Computed values

- Al7InN8 (Cm, No. 8), interstitial silver (Ag(i)), atomically ordered alloy: HSE06 distance from the Ag atom to its nearest neighbour, N (charge +2) 2.05 Å, distance from the Ag atom to its nearest neighbour, N (charge +1) 2.03 Å, distance from the Ag atom to its nearest neighbour, N (charge -1) 2.12 Å
- gallium nitride (GaN), interstitial silver (Ag(i)): DD-RSH-CAM distance from the Ag atom to its nearest neighbour, N (charge +1) 2.07 Å
- aluminum nitride (AlN), silver-for-aluminum substitution (Ag(Al)): DD-RSH-CAM distance from the Ag atom to its nearest neighbour, N (charge +4) 2.14 Å, displacement of the Ag atom from the lattice site (charge +4) 0.76 Å, distance from the Ag atom to its nearest neighbour, N (charge +1) 2.15 Å, displacement of the Ag atom from the lattice site (charge +1) 0.01 Å, distance from the Ag atom to its nearest neighbour, N (charge 0) 2.14 Å, displacement of the Ag atom from the lattice site (charge 0) 0.07 Å